Formula & Symmetry & System & Functional & Remark & Result \\
\hline
wurtzite GaN & - & Sc-on-Ga substitution paired with a Cd-on-Ga substitution (Sc$_\text{Ga}$–Cd$_\text{Ga}$), charge 0, spin 1/2, about Cs symmetry, nucleus: N with 2 Ga at 1.89 Å, 1 Sc at 2.04 Å and 1 Cd at 2.14 Å, 3.49 Å from the atom with the most spin & r2SCAN on HSE06 geometries & in a test radical the isotropic part was over 25% off the all-electron value & isotropic ¹⁴N hfcc 2.44 MHz; ¹⁴N dipolar HFCC A$_{dip}$ (A∥ = A$_{iso}$ + 2A_dip) 3.04 MHz \\
P substituted for Ti at the (101) twin boundary in TiSi$_2$ (C54 structure) & - & areal solute density 2.49 atoms/nm², lattice parameters ordered a < b < c & PBEsol + Landauer transport & the same calculation in r2SCAN missed its lab check on pure metals' clean boundaries; the solute changed the boundary's structure; may not be converged & excess specific resistance relative to the clean boundary 0.174 fΩ m²; RA 1.14 fΩ m²; mean electron reflectivity 42.4 %; areal Landauer conductance 0.3705 ×10¹⁵ S/m² \\
Cu & No. 225 & ordered Ag-for-Cu substitution (1 per 16 Cu sites), Cu$_{15}$Ag (neutral, Im-3m), loaded in tension along [110] with the transverse and shear stresses relaxed & r2SCAN & - & strain energy at 8.8% tensile strain 21.8 meV/atom; strain energy at 10% tensile strain 25.4 meV/atom \\
surface reaction MoI$_4$_ads → MoI$_3$_ads + I_ads on Mo(110) with 3.6 × 10¹⁴ cm⁻² of preadsorbed C$_2$H$_5$ & - & in-plane cell area 1.12 nm² & rev-vdW-DF2 & this method missed its lab check on clean surfaces' barriers; the barrier may be too high, as the path starts above the reactants' lowest state; the saddle has no imaginary mode on a rigid slab; the layer rearranges into a higher form than its reference, and a lower one may exist & apparent activation barrier, referenced to the gas-phase reactant -4.93 eV \\
pristine GaP(110) surface & - & etch step CHF3(g) → CHF2 (on 1 P) + F (on 1 Ga) (CHF3 breaking its C-F bond), surface area of 1.25 nm² per cell & r2SCAN+rVV10 & - & zero-point energy correction to the activation barrier, relative to the adsorbed state -0.04 eV; change in zero-point energy from the separated reactants to the transition state -0.03 eV; zero-point correction to the adsorption energy before reaction 0.02 eV; reaction ZPE change, ΔZPE_rxn (product minus separated reactants) -0.02 eV \\
N vacancy near the interface of Si$_3$N$_4$ on polar GaN surfaces & - & depth 3.7 Å in a-Si$_3$N$_4$ from interface 1 with the Ga face (0001) of GaN, site with 3 Si neighbours & HISS & one site in one model; shallow levels aren't counted; a nearby site is lower; a lower state of another sort isn't counted; the defect moves or rebonds away from this site; includes a wider rearrangement of the stack; probably a metastable form & thermodynamically stable charge state for E$_F$ at the GaN valence band maximum 3 e \\
Ir diffusion along the [1-210] symmetric tilt boundary with a (10-12) boundary plane in hcp Ru & - & - & r2SCAN & this method missed its lab check & migration energy of the Ir–vacancy pair on Ru sites along [1-210] 2.33 eV; migration energy of the Ir–vacancy pair on Ru sites along [10-1-1] 2.77 eV \\
gaseous Hf(NiPr2)(OMe)3 & - & name: (diisopropylamido)trimethoxohafnium & r2SCAN-D4//ωB97X-D3(BJ) & not checked against measurements; the ion is at best metastable & EA_ad -0.51 eV; vertical detachment energy of the anion 0.54 eV \\